DFT results

rhombohedral CoGe<sub>2</sub>NiSi<sub>2</sub> [R3m], aluminum-on-cobalt substitution (Al<sub>Co</sub>), 1 of 4 replaced
functional: PBE
mean density of states in a window of roughly ±0.4 eV centred on E<sub>F</sub>: 0.346 states/eV per atom

IrRhCu6 [P-6m2], neutral Rh-on-Cu antisite (site 1 of 2), 24-atom cell
functional: PBEsol
mean density of states in a window of roughly ±0.4 eV centred on E<sub>F</sub>: 0.896 states/eV per atom

orthorhombic Ge<sub>2</sub>PdPt [Pmn2<sub>1</sub>]
functional: LDA (VWN)
mean density of states in a window of roughly ±0.4 eV centred on E<sub>F</sub>: 0.280 states/eV per atom

NbWMo [P3m1], Ag substituting for Mo, 16.7% Ag
functional: rSCAN
mean density of states in a window of roughly ±0.4 eV centred on E<sub>F</sub>: 0.633 states/eV per atom

hcp In [P63/mmc], V substituting for In, 1 in 36
functional: PBE
mean density of states in a window of roughly ±0.4 eV centred on E<sub>F</sub>: 0.541 states/eV per atom
spin polarization near the Fermi level: 7.95 %
total spin moment per cell: 3.377 Bohr magnetons
maximum spin magnetic moment on a single atom: 2.974 Bohr magnetons

TiP-type AsZr, silicon-on-arsenic substitution (Si<sub>As</sub>) (site 1 of 2), 1 of 16 replaced
functional: r2SCAN
mean density of states in a window of roughly ±0.4 eV centred on E<sub>F</sub>: 0.342 states/eV per atom

Cr3Si-type SiTa<sub>3</sub>, bismuth-on-silicon substitution (Bi<sub>Si</sub>), Bi doping level: 25%
functional: PBE
mean density of states in a window of roughly ±0.4 eV centred on E<sub>F</sub>: 0.729 states/eV per atom

TaTi5C4Si2 [P3m1]
functional: r2SCAN+rVV10
mean density of states in a window of roughly ±0.4 eV centred on E<sub>F</sub>: 0.291 states/eV per atom

hexagonal LuSi<sub>2</sub> [P6/mmm]
functional: optB88-vdW
mean density of states in a window of roughly ±0.4 eV centred on E<sub>F</sub>: 0.481 states/eV per atom

Fe2P-type Pt2Ge [P-62m]
functional: PBEsol
mean density of states in a window of roughly ±0.4 eV centred on E<sub>F</sub>: 0.212 states/eV per atom

hexagonal Ag<sub>4</sub>IrPt<sub>3</sub> [P-6m2]
functional: PBE
remark: doubtful
mean density of states in a window of roughly ±0.4 eV centred on E<sub>F</sub>: 0.683 states/eV per atom
excess enthalpy over a mechanical mixture of P-6m2 IrAg and P-6m2 PtAg: 25.99 meV atom⁻¹

TaMoN2 [P-6m2], neutral Mo-on-Ta antisite, 36-atom cell
functional: r2SCAN+rVV10
mean density of states in a window of roughly ±0.4 eV centred on E<sub>F</sub>: 0.430 states/eV per atom